DFT results

Measurements on Fe3Al (Fm-3m) find an ordered moment of 2.14 μB (D03, for Fe, the other Fe site, not Fe1). Within DFT-r2SCAN, Fe3Al (Fm-3m) is found to have a site-resolved spin magnetic moment of Fe of 2.64 μ_B.

PbFeO(BO3) (Pnma) was studied in DFT-r2SCAN, where its site-resolved spin magnetic moment of Fe equals 3.83 μ_B.